Formula & Symmetry & System & Theory & Remark & Result \\
\hline
ordered Ga0.5In0.5Sb & P3m1, No. 156 & (0001) in-plane biaxial strain of -1% & DFT (LDA) & - & lattice parameter a 4.365 Å; length of lattice vector c 7.329 Å; ρ 5.876 g cm⁻³; mean NN distance 2.663 Å; d_min(Sb–first shell) 2.629 Å; longest center-to-vertex distance in the Sb coordination polyhedron 2.793 Å \\
Zr10Al3Sn3 & P-62m & - & SevenNet-0 (machine-learned potential) & - & incompressibility 96 GPa \\
SrHf7 & Pmm2, No. 25 & (001) in-plane biaxial strain of +1.5% & DFT-PBEsol & - & computed electronic band gap 0.00 eV \\
Ag3Cu3Ga2 & P-6m2, No. 187 & - & rev-vdW-DF2 & doubtful: it includes the strain energy of another functional's geometry & ΔE_f 0.02 eV/atom \\
Pb2SnTiS6 & Amm2, No. 38 & - & PET-OMat-S (machine-learned potential) & - & cell volume per atom 29.5 Å³ per atom \\
YScIn2N4 & R-3m, No. 166 & uniaxial [11-20] strain of -4.5% & DFT (r2SCAN) & - & cell volume per atom 12.5 Å³ per atom \\
Mn3Ni3SbP2 & P-6, No. 174 & - & DFT-PBEsol & - & total magnetic moment per atom 0.80 μB/atom \\
MoN & P63/mmc, No. 194 & (10-10) in-plane biaxial strain of -1.6% & DFT-PBE & - & N(E) within ~0.2 eV of E_F 0.386 states/eV per atom; strain energy E_s 12.36 meV atom⁻¹; mean in-plane stress σ_∥ (positive = tensile) -12.58 GPa \\
CsRbGa6 & Cm & - & DFT-PBEsol & doubtful: the gap is so narrow that the bands may be inverted & conduction-band effective mass 0.46 m_0 \\
InSe & - & isolated sheet & DFT-PBEsol & - & average in-plane Young's modulus Y_2D 49.86 N/m \\
Ti3Hf2Nb3Si8 & Pmm2, No. 25 & - & PET-OMat-S (machine-learned potential) & - & cell volume per atom 16.1 Å³ per atom \\
In2O2Te & I4/mmm, No. 139 & - & MACE-MPA-0 (machine-learned potential) & - & ΔE_f -1.03 eV/atom \\